Simulation summary

compound  symmetry  method  remark  E_f [eV/atom]  lab value
NiWSb2  P63/mmc  LDA  -  0.2  -
Lu8AsP3Sb4  I4/mmm, tetragonal  vdW-DF-C09  doubtful: it includes the strain energy of another functional's geometry  -1.2  -
La4WAs2Te  P2/m, monoclinic  r2SCAN+SOC  -  -0.8  -
SrCoPdO6  P-31c, trigonal  PBEsol  -  -1.2  -
Ca5Pt4  C2/m  PBEsol  -  -0.8  -
Mg4TaAg5  P4/mmm, tetragonal  LDA  -  -0.1  -
Sc2V3Cu  R-3m, rhombohedral  PET-OMat-S (machine-learned potential)  -  0.1  -
V2CrB6  P6/mmm, hexagonal  LDA  doubtful: it includes the strain energy of another functional's geometry  -0.7  -
VBSe  R-3m, rhombohedral  MACE-MPA-0 (machine-learned potential)  doubtful: it includes the strain energy of another functional's geometry  -0.7  -
TaCoNi2  Amm2, orthorhombic  MS-B86bl  doubtful: it includes the strain energy of another functional's geometry  -0.3  -
VSnO4  Pmn21, orthorhombic  TM  doubtful: it includes the strain energy of another functional's geometry  -2.0  -
NiCu6Al  P4/mmm, tetragonal  r2SCAN  -  -0.1  -
Mg2Ga  Pnma, orthorhombic  PBEsol  -  -0.1  Mg2Ga (P-62c): formation enthalpy -35.1 kJ/mol (referred to solid Mg and solid Ga)
Co7Sn  Fm-3m, cubic  SCAN  doubtful: it includes the strain energy of another functional's geometry  0.0  -
TaVW2  Fm-3m, cubic  PBEsol  -  0.0  -
LuScSb  I4/mmm, tetragonal  HSE06  doubtful: it includes the strain energy of another functional's geometry  -0.9  -